Computed values

Q: What does r²SCAN give for tetragonal LiCd2GaO4 in #121 (keeping the LiZn2GaO4 lattice)?
A: The frequency of the lowest Γ-point optical mode (negative values denote imaginary frequencies) is 98.94 cm^-1.

Task: estimate the GGA-PBEsol result for anatase (TiO2) (-0.75% [100] uniaxial strain).
Answer: frequency of the lowest Γ-point optical mode (negative values denote imaginary frequencies) 134.5 cm^-1, relative permittivity εr (electronic contribution, averaged over directions) 6.646 and orientationally averaged refractive index in the long-wavelength limit 2.578
Experiment gives unstrained TiO2 (anatase, I41/amd) an electronic permittivity of 6.25 (at 600 nm) and a refractive index of 2.45.

Q: What does PET-OMat-S+D3(BJ) (machine-learned potential) give for trigonal Ba2SCl2 in #164?
A: The frequency of the lowest Γ-point optical mode (negative values denote imaginary frequencies) is 62.81 cm^-1.

Task: estimate the HSE result for trigonal CaMn2P2 in #164 (-0.75% [0001] uniaxial strain) (remark: doubtful).
Answer: frequency of the lowest Γ-point optical mode (negative values denote imaginary frequencies) 125.3 cm^-1

Task: estimate the GGA-PBEsol result for monoclinic GaAl2AsP2 in #8.
Answer: frequency of the lowest Γ-point optical mode (negative values denote imaginary frequencies) 94.83 cm^-1

Task: estimate the GGA-PBEsol result for hexagonal MgCdZnSe3 in #186.
Answer: frequency of the lowest Γ-point optical mode (negative values denote imaginary frequencies) 22.04 cm^-1

Task: estimate the MACE-MPA-0 (machine-learned potential) result for orthorhombic NbPd in #51.
Answer: frequency of the lowest Γ-point optical mode (negative values denote imaginary frequencies) 46.48 cm^-1

Q: What does r²SCAN give for cubic ZnIr2S4 in #227?
A: The frequency of the lowest Γ-point optical mode (negative values denote imaginary frequencies) is 110.6 cm^-1, the directionally averaged lattice thermal conductivity κL at 300 K is 30.05 W/m·K and the Tr(κL)/3 at 300 K with zero isotopic mass variance is 30.90 W/m·K.

Task: estimate the GGA-PBEsol result for tetragonal La2FeAlO6 in #87 (-1.5% (001) biaxial strain) (remark: not the ground state).
Answer: frequency of the lowest Γ-point optical mode (negative values denote imaginary frequencies) -29.31 cm^-1

Q: What does GGA-PBEsol give for monoclinic Fe5Ru in #12?
A: The frequency of the lowest Γ-point optical mode (negative values denote imaginary frequencies) is 161.7 cm^-1.

Task: estimate the SevenNet-l3i5 (machine-learned potential) result for rhombohedral SrPbF6 in #148.
Answer: frequency of the lowest Γ-point optical mode (negative values denote imaginary frequencies) 78.89 cm^-1

Task: estimate the GGA-PBEsol result for trigonal Ti5NbAl2C4 in #156.
Answer: frequency of the lowest Γ-point optical mode (negative values denote imaginary frequencies) 75.41 cm^-1, ab-plane electron-phonon resistivity at 300 K 32.59 μΩ·cm, c-axis resistivity due to electron-phonon scattering at 300 K 124.8 μΩ·cm, electron-phonon coupling constant λ 0.333 and electron mean free path at 300 K 6.801 nm